Simulation summary

Within HSE06 on r2SCAN geometries, an H atom (neighbours Ga at 1.90 Å (which has 4 O), In at 1.97 Å (5 O); nearest O at 2.48 and 2.61 Å) at an O vacancy holding one H (charge +1; as H on metal; the missing O was bonded to 1 In and 2 Ga; nearest metals Ga at 1.9 Å, Ga at 2.1 Å, In at 2.3 Å, Zn at 2.8 Å and Zn at 3.1 Å) in amorphous InGaZnO4 (remark: such values missed their lab check, which had only other elements; a learned potential made the glass; includes a lasting rearrangement of the glass) is found to have an electric quadrupole coupling constant C_Q of the ²H nucleus of 0.047 MHz and an asymmetry ηQ of the quadrupole coupling tensor of 0.20.

Within HSE06 on r2SCAN geometries, an H atom (neighbours Zn at 1.90 Å (which has 4 O), In at 2.07 Å (5 O), In at 2.11 Å (5 O); nearest O at 2.57 and 2.65 Å) at an O vacancy holding two H (charge +2; as one H on metal and a hydroxyl; the missing O was bonded to 3 In and 1 Zn; nearest metals Zn at 1.9 Å, In at 2.1 Å, In at 2.2 Å, In at 2.4 Å and In at 3.6 Å) in amorphous indium gallium zinc oxide with an atomic ratio of In:Ga:Zn = 4:1:1 (remark: such values missed their lab check, which had only other elements; a learned potential made the glass) is found to have an electric quadrupole coupling constant C_Q of the ²H nucleus of -0.018 MHz and an asymmetry ηQ of the quadrupole coupling tensor of 0.74.

An H atom (neighbours Ga at 1.72 Å (which has 3 O), Ga at 1.74 Å (3 O); nearest O at 2.66 and 2.68 Å) at an O vacancy holding one H (charge +1; as H on metal; the missing O was bonded to 1 In and 2 Ga; nearest metals Ga at 1.9 Å, Ga at 1.9 Å, In at 2.7 Å, Zn at 3.4 Å and In at 3.5 Å) in amorphous In-Ga-Zn oxide (In:Ga:Zn = 1:3:2) was studied in LAK on r2SCAN geometries (remark: such values missed their lab check, which had only other elements; a learned potential made the glass), where its electric quadrupole coupling constant C_Q of the ²H nucleus equals 0.073 MHz and its asymmetry ηQ of the quadrupole coupling tensor equals 0.27.

Within r2SCAN meta-GGA, an H atom (neighbours Zn at 1.71 Å (which has 3 O), Zn at 1.72 Å (3 O); nearest O at 2.76 and 2.77 Å) at interstitial H (charge -1; as H on metal; nearest metals Zn at 1.7 Å, Zn at 1.7 Å, Zn at 2.8 Å, Ga at 2.8 Å and Zn at 3.1 Å) in amorphous Ga-Zn oxide (Ga:Zn = 1:2) (remark: such values missed their lab check, which had only other elements; a learned potential made the glass; usually not the lowest form at this charge) is found to have an electric quadrupole coupling constant C_Q of the ²H nucleus of 0.057 MHz and an asymmetry ηQ of the quadrupole coupling tensor of 0.29.

Within r2SCAN meta-GGA, an H atom (neighbours In at 1.86 Å (which has 5 O), In at 2.13 Å (5 O); nearest O at 2.65 and 2.73 Å) at an O vacancy holding two H (charge 0; as two H on metals; the missing O was bonded to 4 In; nearest metals In at 2.1 Å, In at 2.2 Å, In at 2.6 Å, In at 2.6 Å and In at 3.5 Å) in amorphous In-Ga-O with In:Ga = 2:1 (remark: such values missed their lab check, which had only other elements; a learned potential made the glass) is found to have an electric quadrupole coupling constant C_Q of the ²H nucleus of 0.036 MHz and an asymmetry ηQ of the quadrupole coupling tensor of 0.61.

Within LAK on r2SCAN geometries, an H atom (neighbours Ga at 1.59 Å (which has 3 O), Zn at 2.05 Å (4 O); nearest O at 2.51 and 2.65 Å) at an O vacancy holding one H (charge +1; as H on metal; the missing O was bonded to 2 Ga and 2 Zn; nearest metals Ga at 1.8 Å, Ga at 2.3 Å, Zn at 2.3 Å, Zn at 2.5 Å and Zn at 3.2 Å) in amorphous indium gallium zinc oxide with an atomic ratio of In:Ga:Zn = 1:3:6 (remark: such values missed their lab check, which had only other elements; a learned potential made the glass) is found to have an electric quadrupole coupling constant C_Q of the ²H nucleus of 0.072 MHz and an asymmetry ηQ of the quadrupole coupling tensor of 0.22.

Within HSE06 on r2SCAN geometries, an H atom (neighbours In at 1.84 Å (which has 5 O), Ga at 1.87 Å (4 O); nearest O at 2.43 and 2.47 Å; H at 2.16 Å) at an O vacancy holding two H (charge 0; as two H on metals; the missing O was bonded to 3 In and 1 Zn; nearest metals Zn at 2.1 Å, In at 2.2 Å, In at 2.3 Å, In at 2.5 Å and Zn at 3.1 Å) in amorphous indium gallium zinc oxide with an atomic ratio of In:Ga:Zn = 4:2:3 (remark: such values missed their lab check, which had only other elements; a learned potential made the glass; the sign means little, as η is near 1) is found to have an electric quadrupole coupling constant C_Q of the ²H nucleus of 0.034 MHz and an asymmetry ηQ of the quadrupole coupling tensor of 0.96.

Within LAK on r2SCAN geometries, an H atom (of a hydroxyl; nearest O at 0.970 and 2.40 Å; its O has In at 2.18 Å (which has 6 O), In at 2.18 Å (5 O), In at 2.57 Å (6 O)) at interstitial H (charge +1; as a hydroxyl; nearest metals In at 2.6 Å, In at 2.6 Å, In at 2.8 Å, In at 2.8 Å and In at 3.5 Å) in amorphous-phase In2O3 (remark: such values missed their lab check, which had only other elements; a learned potential made the glass) is found to have an electric quadrupole coupling constant C_Q of the ²H nucleus of 0.293 MHz and an asymmetry ηQ of the quadrupole coupling tensor of 0.05.

Within HSE06 on r2SCAN geometries, an H atom (neighbours Ga at 1.59 Å (which has 3 O), In at 2.10 Å (3 O); nearest O at 2.60 and 2.65 Å) at an O vacancy holding one H (charge -1; as H on metal; the missing O was bonded to 2 In and 1 Ga; nearest metals In at 1.9 Å, Ga at 2.1 Å, In at 2.3 Å, Zn at 2.7 Å and Zn at 3.2 Å) in amorphous indium gallium zinc oxide with an atomic ratio of In:Ga:Zn = 2:1:1 (remark: such values missed their lab check, which had only other elements; a learned potential made the glass; it may ionize in a larger cell; metals trap two of the electrons, and in HSE06 such forms are almost never as stable as charge +1) is found to have an electric quadrupole coupling constant C_Q of the ²H nucleus of 0.083 MHz and an asymmetry ηQ of the quadrupole coupling tensor of 0.11.

Within LAK on r2SCAN geometries, an H atom (neighbours In at 1.87 Å (which has 5 O), In at 2.19 Å (5 O); nearest O at 2.41 and 2.63 Å) at interstitial H (charge -1; as H on metal; nearest metals In at 1.9 Å, In at 2.2 Å, In at 2.6 Å, In at 3.2 Å and In at 3.3 Å) in amorphous indium gallium zinc oxide with an atomic ratio of In:Ga:Zn = 10:1:1 (remark: such values missed their lab check, which had only other elements; a learned potential made the glass; usually not the lowest form at this charge) is found to have an electric quadrupole coupling constant C_Q of the ²H nucleus of 0.035 MHz and an asymmetry ηQ of the quadrupole coupling tensor of 0.31.

An H atom (neighbours In at 1.96 Å (which has 5 O), In at 1.99 Å (5 O); nearest O at 2.81 and 2.82 Å) at an O vacancy holding two H (charge +2; as one H on metal and a hydroxyl; the missing O was bonded to 2 In and 1 Zn; nearest metals In at 2.0 Å, In at 2.1 Å, Zn at 2.3 Å, In at 3.2 Å and Zn at 3.3 Å) in amorphous In-Ga-Zn oxide (In:Ga:Zn = 5:1:3) was studied in HSE06 on r2SCAN geometries (remark: such values missed their lab check, which had only other elements; a learned potential made the glass), where its electric quadrupole coupling constant C_Q of the ²H nucleus equals 0.048 MHz and its asymmetry ηQ of the quadrupole coupling tensor equals 0.27.

Within LAK on r2SCAN geometries, an H atom (neighbours In at 1.79 Å (which has 5 O), Ga at 1.83 Å (4 O); nearest O at 2.33 and 2.38 Å) at interstitial H (charge -1; as H on metal; nearest metals In at 1.8 Å, Ga at 1.8 Å, Zn at 2.8 Å, Ga at 3.0 Å and In at 3.1 Å) in amorphous indium gallium zinc oxide with an atomic ratio of In:Ga:Zn = 2:3:1 (remark: such values missed their lab check, which had only other elements; a learned potential made the glass; usually not the lowest form at this charge) is found to have an electric quadrupole coupling constant C_Q of the ²H nucleus of 0.077 MHz and an asymmetry ηQ of the quadrupole coupling tensor of 0.15.